Computed values

When CH3CH2CH2CH3 adsorbed on Si-terminated ZrSi2(021) (axes c < a < b) is calculated with rev-vdW-DF2, the C–C bond distance in the adsorbate is 1.53 Å.
When the reaction O-[C4H12NSi]* + WCl5 → O-WCl4* + [C4H12NSi]Cl at a full inhibitor layer of bis(dimethylamino)dimethylsilane (bound by SiMe2(NMe2)2 + H* → SiC4H12N* + C2H7N; 1.8 per nm²) on a-Al₂O₃ (7.2 OH/nm²) (1.11 nm² cell) is calculated with rev-vdW-DF2//r2SCAN+rVV10 (remark: not checked against measurements; one patch of a glass that a learned potential made; the slab has a lower form), the adsorbed-product state energy with respect to the isolated reactants is -1.04 eV and the E(separated products) − E(separated reactants) is -0.64 eV.
We ran HSE06 hybrid DFT on O_i in a-In-Ga-Zn-O (In:Ga:Zn = 1:3:6) (at a site where it rests at charge 0 as a peroxide ion, with O bonded to Zn at 1.97 Å, In at 2.19 Å, and O bonded to Ga at 1.86 Å, Zn at 2.13 Å, Zn at 2.23 Å) (remark: a learned potential made the glass; not checked against measurements, and a related check on crystals missed; a single hole may be bound too weakly; one site in one model; a lower form of another sort isn't counted) and found that its transition level ε(0/-) measured down from the CBM is 0.74 eV, its transition level ε(-/2-) measured down from the CBM is 1.75 eV, its transition level ε(0/-) measured from the VBM is 1.89 eV and its transition level ε(-/2-) measured from the VBM is 0.88 eV.
When CHOH(ads) → COH(ads) + H(ads) on Si-terminated C54-phase TiSi₂(111) is calculated with harmonic transition-state theory on optB88-vdW//rev-vdW-DF2 (remark: the same calculation in rev-vdW-DF2 missed its lab check on barriers), the lg(k_fwd/s⁻¹) at 200 °C is 6.6, the lg(k_fwd/s⁻¹) at 300 °C is 7.7, the lg(k_fwd/s⁻¹) at 400 °C is 8.6 and the log10 of the reverse reaction rate per site in s⁻¹ at unit coverages and 300 °C is 7.9.
We ran r2SCAN meta-GGA on interstitial W in diamond-cubic Ge [Fd-3m] and found that its tungsten Bader net charge at a total defect charge of +1 is 0.44 e and its tungsten Bader net charge at a total defect charge of 0 is 0.43 e.
We ran DFT (PBEsol) on tetragonal (P42/nmc) HfO2 with Ba on 3.12% of the cation sites and compensating vacancies on 1.56% of the O sites (stress-free, one quasi-random Hf31BaO63 cell) (remark: not checked against measurements; the tetragonal cell is distorted, and is tetragonal only on average) and found that its theoretical electronic band gap (counting any defect levels) is 4.27 eV.
When a Mg dopant on an Al site in ordered In₀.₁₂₅Al₀.₈₇₅N [Cm, #8] (an ordered alloy, on the 2a site with 4 N neighbours at a mean 1.91 Å, with the pure elements as reservoirs) is calculated with HSE06 hybrid DFT (remark: a lower state may be missing; not checked against measurements), the E_form (E_F at midgap) is 1.91 eV, the most stable charge state with the Fermi level at midgap is -1 e and the charge-state -1 formation energy (E_F at the VB maximum) is 4.18 eV.
When single Se vacancy in a freestanding 1T-PtSe₂ monolayer is calculated with HSE06 hybrid DFT (remark: such sites, shapes and spins missed their lab check), the net magnetic moment from spin at q = +1 is 1 μ_B, the net magnetic moment from spin at q = 0 is 0.0 μ_B and the net magnetic moment from spin at q = -1 is 1 μ_B.